Simulation summary

clean (0001) facet of Ru, (cyclopentadienyl)tris(dimethylamido)hafnium adsorbed on a full inhibitor layer of trimethylamine (bound by NMe3 → C3H8N* + ½ H2; 3.2 per nm²), less one molecule per cell,, cell footprint 1.57 nm² by rev-vdW-DF2//r2SCAN+rVV10 (remark: not checked against measurements) → molecular adsorption energy (negative if bound) -0.88 eV
reaction SiH₄* + Br* → SiH₃* + HBr* on Mo(110) precovered with 3.6 Br per nm², 1.12 nm² of surface per periodic cell by optB88-vdW//rev-vdW-DF2 (remark: not checked against measurements; an adsorbed state may be short-lived; it may split as it lands) → surface reaction energy ΔE, each adsorbate in its own cell 1.83 eV